Simulation summary

DFT (LDA) predicts that Au (space group Fm-3m) (at 6 GPa) has a density of states within about 0.2 eV of the Fermi energy of 0.275 states/eV per atom and a ⟨vF⟩ of 13.55 10⁵ m/s.

DFT-r2SCAN predicts that δ-AuSn ((11-20) in-plane biaxial strain of -1.6%) has a density of states within about 0.2 eV of the Fermi energy of 0.316 states/eV per atom, a ⟨vF⟩ of 11.87 10⁵ m/s, an isotropically averaged Drude plasma energy of 7.492 eV, a ρ0λ averaged over transport directions of 11.03 10⁻¹⁶ Ω m², a ΔE vs. the undeformed cell of 4.832 meV per atom and a mean biaxial stress (tension positive) of -2.192 GPa.

DFT-PBE predicts that WTaC2 (space group Pmm2) has a density of states within about 0.2 eV of the Fermi energy of 0.608 states/eV per atom and a ⟨vF⟩ of 3.660 10⁵ m/s.

DFT-r2SCAN predicts that LaB6 (space group Pm-3m) (under 10 GPa) has a density of states within about 0.2 eV of the Fermi energy of 0.116 states/eV per atom.

DFT-r2SCAN predicts that Os (space group P6_3/mmc) (under 4.5 GPa) has a density of states within about 0.2 eV of the Fermi energy of 0.547 states/eV per atom, a ⟨vF⟩ of 8.311 10⁵ m/s, an isotropically averaged Drude plasma energy of 8.706 eV, a free-carrier plasma energy in the ab plane of 8.176 eV, a Drude plasma frequency for light polarized along c of 9.679 eV and a ρ0λ averaged over transport directions of 5.540 10⁻¹⁶ Ω m².

DFT-r2SCAN predicts that SrAl2Si2 (space group P-3m1) has a density of states within about 0.2 eV of the Fermi energy of 0.087 states/eV per atom.

WC gives AlB2-type TiB2 (space group P6/mmm) a density of states within about 0.2 eV of the Fermi energy of 0.125 states/eV per atom.

DFT-PBEsol predicts that Hf2TiC3 (space group Immm) (constrained to the Nb2TiC3 lattice) has a density of states within about 0.2 eV of the Fermi energy of 0.140 states/eV per atom.